First-principles data

GGA-PBE predicts that InAl$_{2}$GaO$_{6}$ (R3) has a mean atomic volume of 10.0 Å^3/atom.